DFT results

We ran r²SCAN on a GeIrV(311) slab (F-43m) (outermost layer Ir, subsurface Ge, from the bulk band edges) and found that its EA is 4.3 eV.